Calculated properties

Formula; Symmetry; Case; Method; Remark; Result; lab value
Nb2MoCN2; Amm2; -; DFT-r2SCAN; -; magnetic moment per atom 0.00 μB per atom; -
RhRuMg2; Pmmn; -; DFT-r2SCAN; -; "largest local moment 0.86 Bohr magnetons; saturation magnetisation μ_0M_s 0.00 T; unsigned degree of spin polarisation at EF 0.0 %"; -
tetragonal WSi2; -; -; DFT-r2SCAN; -; electrical resistivity at 300 K 10.3 micro-ohm cm; resistivity 70 μΩ cm
SnRhPa; F-43m; -; DFT-PBEsol; -; magnetic moment per atom 0.00 μB per atom; -
Lu2Y2ThIn3; Cmcm; -; DFT-r2SCAN; the magnetic order is undecided; "largest local moment 0.06 Bohr magnetons; saturation magnetisation μ_0M_s 0.02 T; unsigned degree of spin polarisation at EF 17 %; ferromagnetic stabilization energy relative to the lowest competing magnetic order 2 meV per magnetic atom"; -
BeRu2Zr; Fm-3m; -; DFT (LDA); -; formation enthalpy -0.23 eV atom⁻¹; -
PtMoLi4Si2; P-4m2; -; DFT-r2SCAN; -; volume 13.8 Å³ per atom; -
LuCsO2; I-42d; gap: HSE06, wavelength: 589, thickness: 500; r²SCAN with independent particles and HSE06's gap; -; independent-particle electronic dielectric constant 3.17; -
AlSiTe3; R-3; -; DFT-r2SCAN; -; volume 30.4 Å³ per atom; -
tetragonal ThC2; P42/mmc; -; DFT-r2SCAN; -; magnetic moment per atom 0.00 μB per atom; -
TaBiSe2; P-6m2; -; r²SCAN+rVV10; -; formation enthalpy -0.67 eV atom⁻¹; -
ZrK2S3; Cmc21; -; r²SCAN+rVV10; -; "ρ_calc 2.58 g cm⁻³; cohesive energy 4.56 eV atom⁻¹"; -